r²SCAN with HSE06 band edges predicts that an oxygen-for-fluorine substitution (O_F) in MgGaF5 (C2221) (site 4a at 0.66 0 0) has an emission bandwidth at 300 K for hole capture by a center of charge -1 of 0.83 eV.
r²SCAN with HSE06 band edges gives Al on S's site in SrAl2S4 (Fddd) (site 32h at 0.0 0.25 0.67, in the growth that favours it most) (remark: further charges may be stable) a defect formation energy ΔHD,q (q = -3, EF = EV) of 15.72 eV.
DFT (r2SCAN) gives a neutral beryllium monovacancy (V_Be) in BeZnGe2As4 (I-4) (Be-rich) an energy of formation with atoms fixed at their unrelaxed positions of 2.44 eV and a change in net magnetic moment of 0.0 Bohr magnetons.
DFT (r2SCAN) gives the C11b Hf2Cu (001) surface (a half-occupied layer of Cu termination above Hf) a specific surface energy of 1.89 J/m^2.
r²SCAN with HSE06 band edges predicts that Sb on Te's site in BaPdTeO6 (P312) has a number of singly occupied orbitals in the 0 charge state of 1 and a number of singly occupied orbitals in the -1 charge state of 0.00.
r²SCAN+rVV10 predicts that the (0001) surface of Bi4In2S9 (P-3c1) (ending in Bi over 3 S and In) has a displacement of surface bismuth atoms away from the middle of the slab of -0.31 angstrom.
r²SCAN+rVV10 gives C15H12N6O3Zn (P-1) an exfoliation energy (E_exf) of 17.0 meV/Å², an energy of exfoliation of 33 meV atom⁻¹, a monolayer ionization energy of 5.10 eV and an electron affinity of the monolayer of 1.96 eV.
hybrid DFT (HSE06) gives the Mg5SeS4 (110) surface (I4/mmm) (Mg5SeS4 termination above Mg5SeS4, from the bulk band edges) an electron affinity (EA) of 2.29 eV.
DFT (r2SCAN) predicts that the octalithium plumbate (0001) surface (R-3) (3 Li termination above 3 O) has a specific surface energy of 0.61 J/m^2.
hybrid DFT (HSE06) predicts that antisite mercury on the copper sublattice (Hg_Cu) in wurtz-stannite Cu2HgSiS4 (remark: further charges may be stable) has an E(0/+) - E_VBM of 1.62 eV and an E_CBM - E(0/+) of 0.02 eV.
r²SCAN+rVV10 predicts that a neutral antimony monovacancy (V_Sb) in Ba2Sb3 (P21/c) (site 4e at 0.41 0.71 0.67, Sb-rich) has a formation energy of 1.33 eV.
DFT (r2SCAN) predicts that an electron trapped by its own lattice distortion in LaBiCu2O2S2 (P4mm) (remark: no self-trapped carrier was found) has a self-trapping energy of 0.00 eV.
hybrid DFT (HSE06) gives an oxygen monovacancy (V_O) in La3NbO4Se2F2 (Pnma) (site 4c at 0.28 0.25 0.4) (remark: further charges may be stable; By its imaginary polar vibration the perfect crystal would distort at 0 K, and these numbers are for the undistorted form) an E(+/2+) - E_VBM of 1.56 eV, an E_CBM - E(+/2+) of 1.10 eV, an E(0/+) - E_VBM of 1.95 eV and an E_CBM - E(0/+) of 0.72 eV.
DFT (r2SCAN) predicts that the Zr5C4N (10-110) surface (R-3m) (Zr5C4N termination above Zr5C4N) has a displacement of surface carbon atoms away from the middle of the slab of -0.01 angstrom and a displacement of surface nitrogen atoms away from the middle of the slab of -0.10 angstrom.
r²SCAN with HSE06 band edges gives interstitial fluorine (F_i) in lithium hexafluoroantimonate(V) (R-3) (in the growth that favours it most) a formation energy with the Fermi level at midgap of 2.29 eV.
DFT (r2SCAN) gives Al8SbAs7 (F-43m) a shortest Al–As bond length of 2.46 angstrom and a shortest Al–Sb bond length of 2.59 angstrom.
r²SCAN+U predicts that the melilite-type Ba2FeGe2O7 (101) surface (O termination above Ba, 2 O, Ge and FeO) has a specific surface energy of 0.75 J/m^2.
DFT (r2SCAN) gives the YGe2 (110) surface (Cmmm) (a half-occupied layer of Ge termination above Ge and Ge) a direction-averaged surface stress (tensile positive) of 0.8 N/m.
DFT (r2SCAN) gives the (01-12) surface of Hf3TaC4 (R-3m) (ending in half a plane of C over half a plane of Hf, half a plane of C and HfTa) a direction-averaged surface stress (tensile positive) of 0.3 N/m.
hybrid DFT (HSE06) predicts that diffusion of the S_As-V_As complex in aluminium arsenide (doubly negative) (remark: this method missed its lab check) has an E_mig for diffusion in three dimensions of 2.76 eV.
DFT (r2SCAN) gives the (001) surface of Ca2ZnN2 (I4/mmm) (ending in Ca over N) an offset of the empty surface band minimum below the bulk CBM of 0.37 eV and a direction-averaged surface stress (tensile positive) of 2.7 N/m.
DFT (r2SCAN) gives the (10-10) surface of La3AgSiS7 (P63) (ending in half a plane of Ag over S, from the bulk band edges) an electron affinity (EA) of 2.84 eV.
r²SCAN+rVV10 with HSE06 band edges predicts that antisite chlorine on the oxygen sublattice (Cl_O) in scandium oxide chloride (Pmmn) (in the growth that favours it most) (remark: further charges may be stable) has a defect formation energy ΔHD,q (q = +1, EF = EV) of -2.78 eV, a defect formation energy ΔHD,q (q = 0, EF = EV) of 1.52 eV and a defect formation energy ΔHD,q (q = -1, EF = EV) of 6.08 eV.
DFT (r2SCAN) gives the LaSnO (100) surface (P4/nmm) (LaSnO termination above LaSnO) a vacuum work function of 2.67 eV.